Computed values

rev-vdW-DF2 gives the reaction C2H2* → CHC* + H* on Si-terminated hexagonal MoSi2(10-11) a C-H distance in the transition state (breaking bond) of 1.71 Å, a magnitude of the transition state's imaginary frequency (rigid slab) of 995 cm-1, a net Bader charge on the adsorbate in the transition state of -2.34 e and a zero-point correction to the forward barrier of -0.16 eV.
rev-vdW-DF2 gives the surface reaction CHCCHO_ads → CHCCO_ads + H_ads on single-crystal Cu(111) a C-H distance in the transition state (breaking bond) of 1.75 Å, a magnitude of the transition state's imaginary frequency (rigid slab) of 763 cm-1, a net Bader charge on the adsorbate in the transition state of -0.73 e and a zero-point correction to the forward barrier of -0.18 eV.
rev-vdW-DF2 predicts that the reaction C5H6* → C5H5* + H* on the Rh(111) surface has a C-H distance in the transition state (breaking bond) of 1.48 Å, a magnitude of the transition state's imaginary frequency (rigid slab) of 851 cm-1, a net Bader charge on the adsorbate in the transition state of -0.07 e and a zero-point correction to the forward barrier of -0.12 eV.
rev-vdW-DF2 gives the reaction Ru(EtCp)(dmpd)* + O* → Ru(CH3C(CH)CHC(CH2)CH3)(EtCp)* + OH* on Ru(0001) precovered with 5.0 O per nm² (1.59 nm² cell, dmpd: 2,4-dimethylpentadienyl) a C-H distance in the transition state (breaking bond) of 1.53 Å, a H-O distance in the transition state (forming bond) of 1.27 Å, a magnitude of the transition state's imaginary frequency (rigid slab) of 1346 cm-1, a net Bader charge on the adsorbate in the transition state of -0.45 e and a zero-point correction to the forward barrier of -0.17 eV.
rev-vdW-DF2 gives the reaction CHNCHC* → CCHNC* + H* on Co/Si-terminated CoSi(100) a C-H distance in the transition state (breaking bond) of 1.65 Å, a magnitude of the transition state's imaginary frequency (rigid slab) of 602 cm-1, a net Bader charge on the adsorbate in the transition state of -1.88 e and a zero-point correction to the forward barrier of -0.17 eV.
rev-vdW-DF2 predicts that the reaction Ta(N(CH3)2)2* → Ta(CH3NCH2)(N(CH3)2)* + H* on Si-terminated TaSi2(10-12) (remark: the barrier may be too low, as DFT didn't follow the whole path) has a C-H distance in the transition state (breaking bond) of 1.84 Å, a magnitude of the transition state's imaginary frequency (rigid slab) of 800 cm-1, a net Bader charge on the adsorbate in the transition state of 0.03 e and a zero-point correction to the forward barrier of -0.15 eV.
rev-vdW-DF2 predicts that the surface reaction CH2CNCH_ads → CH2CNC_ads + H_ads on single-crystal Ir(111) has a C-H distance in the transition state (breaking bond) of 1.51 Å, a magnitude of the transition state's imaginary frequency (rigid slab) of 838 cm-1, a net Bader charge on the adsorbate in the transition state of -0.60 e and a zero-point correction to the forward barrier of -0.14 eV.
rev-vdW-DF2 predicts that the step in which adsorbed CH2C(O)CHC(CH)O and adsorbed O react to give adsorbed CH2C(O)CHC(C)O and adsorbed OH on Mo(321) has a C-H distance in the transition state (breaking bond) of 1.50 Å, a H-O distance in the transition state (forming bond) of 1.27 Å, a magnitude of the transition state's imaginary frequency (rigid slab) of 1498 cm-1, a net Bader charge on the adsorbate in the transition state of -3.17 e and a zero-point correction to the forward barrier of -0.10 eV.
rev-vdW-DF2 predicts that the surface reaction HCO_ads → CO_ads + H_ads on NiSi(010) terminated by both Ni and Si atoms (axis convention b < a < c) has a C-H distance in the transition state (breaking bond) of 2.00 Å, a magnitude of the transition state's imaginary frequency (rigid slab) of 252 cm-1, a net Bader charge on the adsorbate in the transition state of -1.70 e and a zero-point correction to the forward barrier of -0.15 eV.
rev-vdW-DF2 predicts that the dissociation of adsorbed CH2C into adsorbed CHC and H on the Al/Ni-terminated NiAl(110) surface has a C-H distance in the transition state (breaking bond) of 1.54 Å, a magnitude of the transition state's imaginary frequency (rigid slab) of 810 cm-1, a net Bader charge on the adsorbate in the transition state of -1.69 e and a zero-point correction to the forward barrier of -0.15 eV.
rev-vdW-DF2 predicts that the step in which adsorbed CH3CH and adsorbed O react to give adsorbed CH3C and adsorbed OH on Co(0001) has a C-H distance in the transition state (breaking bond) of 1.96 Å, a H-O distance in the transition state (forming bond) of 1.47 Å, a magnitude of the transition state's imaginary frequency (rigid slab) of 1001 cm-1, a net Bader charge on the adsorbate in the transition state of -1.09 e and a zero-point correction to the forward barrier of -0.11 eV.
rev-vdW-DF2 predicts that N(CH3)2* → CH3NCH2* + H* on the Al-terminated Al3Ti(110) surface has a C-H distance in the transition state (breaking bond) of 1.60 Å, a magnitude of the transition state's imaginary frequency (rigid slab) of 998 cm-1, a net Bader charge on the adsorbate in the transition state of -1.79 e and a zero-point correction to the forward barrier of -0.19 eV.
rev-vdW-DF2 gives the reaction C6H6* → cyclo[CCHCHCHCHCH]* + H* on Si-terminated tetragonal WSi2(112) a C-H distance in the transition state (breaking bond) of 1.38 Å, a magnitude of the transition state's imaginary frequency (rigid slab) of 906 cm-1, a net Bader charge on the adsorbate in the transition state of -0.52 e and a zero-point correction to the forward barrier of -0.17 eV.
rev-vdW-DF2 predicts that the reaction (MeCp)* → cyclo[C(CH2)CHCHCHCH]* + H* on Si-terminated PtSi(011) (axes b < a < c) (remark: the barrier may be too low, as DFT didn't follow the whole path) has a C-H distance in the transition state (breaking bond) of 1.79 Å, a magnitude of the transition state's imaginary frequency (rigid slab) of 351 cm-1, a net Bader charge on the adsorbate in the transition state of -0.79 e and a zero-point correction to the forward barrier of -0.12 eV.
rev-vdW-DF2 gives the dissociation of adsorbed CH3C into adsorbed CH2C and H on the Al/Rh-terminated RhAl(110) surface a C-H distance in the transition state (breaking bond) of 1.67 Å, a magnitude of the transition state's imaginary frequency (rigid slab) of 718 cm-1, a net Bader charge on the adsorbate in the transition state of -0.89 e and a zero-point correction to the forward barrier of -0.11 eV.
rev-vdW-DF2 gives the dissociation of adsorbed CH3OH into adsorbed CH2OH and H on the Al/Sc-terminated Al3Sc(111) surface a C-H distance in the transition state (breaking bond) of 1.65 Å, a magnitude of the transition state's imaginary frequency (rigid slab) of 953 cm-1, a net Bader charge on the adsorbate in the transition state of -0.82 e and a zero-point correction to the forward barrier of -0.20 eV.
rev-vdW-DF2 gives CH3CH(CH3)NCCH3* → CH3C(CH3)NCCH3* + H* on the Al-terminated θ-CuAl2(001) surface a C-H distance in the transition state (breaking bond) of 1.66 Å, a magnitude of the transition state's imaginary frequency (rigid slab) of 681 cm-1, a net Bader charge on the adsorbate in the transition state of -2.17 e and a zero-point correction to the forward barrier of -0.17 eV.
rev-vdW-DF2 predicts that the reaction CH2CHCH* → CHCHCH* + H* on Si-terminated MnP-type RhSi(011) (axes b < a < c) has a C-H distance in the transition state (breaking bond) of 1.50 Å, a magnitude of the transition state's imaginary frequency (rigid slab) of 807 cm-1, a net Bader charge on the adsorbate in the transition state of -1.27 e and a zero-point correction to the forward barrier of -0.18 eV.